DFT-r2SCAN run on Cr2RhAu5 [I4/mmm] finished: volume = 16.3 Å³/atom
SCAN run on C2N3Ti2W3 [P-6m2] finished: volume = 10.2 Å³/atom